{"compound": "beta-krypton(II) fluoride", "space_group": "#136", "method": "r2SCAN+rVV10", "average QTAIM charge of Kr [e]": 0.98, "average QTAIM charge of F [e]": -0.49}